According to HSE06@PBE, the (0 1 0) face of Cd2BeSSe2 (Imm2) (18.4 Å slab) has a calculated smallest direct gap of 2.047 eV. According to PBE, the (11-20) face of NiPtHf2Ge2 (R3m) (8.4 Å slab) (remark: doubtful: the gap is so narrow that the bands may be crossed or inverted) has a calculated smallest direct gap of 0.182 eV.